According to optB88-vdW//rev-vdW-DF2, the surface reaction Al(C2H5)3F_ads → Al(C2H5)3_ads + F_ads on IrAl(110), Al/Ir termination (remark: this method puts whole depositions too far uphill; a bond is so stretched that an adsorbate may be little more than its pieces) has a reaction energy at infinite separation of the adsorbed species of 0.49 eV.
According to r2SCAN+rVV10, perovskite SrTiO3 with 1 Zr for Ti in 4 formula units ((001) film at -2% biaxial strain, space group P4, pseudocubic axes a ≤ b) (remark: not checked against measurements; for one orientation of the dopants; the cell is polar, so this may be a frozen ferroelectric's response; omits the quantum motion that keeps real SrTiO3 non-polar; includes local shifts around the defects) has a P_ion (formal charges) of 11.9 μC/cm2.